{"formula": "orthorhombic K₃RbSeTe₄", "sg": "Ima2", "xc": "GGA-PBE", "energy relative to the R3m order [meV/atom]": -0.876}